Computed values

Crystal	System	Theory	Remark	IAO partial charge on Hf in the ground state [e]
amorphous HfO2 film on a monolayer of WSe2	Hf atom (bonded to 8 O at 1.92 to 2.75 Å; 2.6 Å into the amorphous HfO2 from the interface) in a stack	HSE06 on HSE06+D3(BJ) geometries	one small model of the interface	1.57
Ge(001)–HfO2 interface	Hf atom (bonded to 7 O at 2.05 to 2.44 Å; 2.5 Å into the amorphous HfO2 from the interface) in a stack	HSE06	one small model of the interface	1.58
orthorhombic Hf0.5Zr0.5O2(100) slab supported on non-crystalline SiO2	Hf atom (bonded to 6 O at 2.10 to 2.18 Å; 2.2 Å from the defect's centre; 4.1 Å into the orthorhombic Hf0.5Zr0.5O2 from the interface) at an O vacancy (charge +1; spin moment 1 μB; 3.0 Å into the orthorhombic Hf0.5Zr0.5O2 from the interface) in a stack	HSE06	one small model of the interface; the alloy is an ordered stand-in	1.39
amorphous InGa3Zn2O8 with an amorphous HfO2 overlayer	Hf atom (bonded to 5 O at 1.98 to 2.13 Å; 1.4 Å into the amorphous HfO2 from the interface) in a stack	HSE06	one small model of the interface	1.57